Formula	Space group	Functional	Number of 6s electrons per thallium atom in filled states	Occupied Tl 6s band centre relative to the VBM [eV]	Number of 6p electrons per thallium atom in filled states	Number of 3d electrons per chromium atom in filled states	Occupied Cr 3d band centre relative to the VBM [eV]	Number of 5d electrons per hafnium atom in filled states
Tl2CrHf2S6	C2/m	r2SCAN meta-GGA	1.9	-5.85	0.9	4.7	-2.41	2.6